* Na2CdGe2Se6 (Cc, #9), structure relaxed with r2SCAN+rVV10: G0W0 from r²SCAN, plus r²SCAN's shift by spin-orbit coupling calculated energy band gap 2.96 eV
* Cu2CoSnS4 (I-42m): HSE06+D3 (remark: D3 may have made this false) E_form -0.56 eV per atom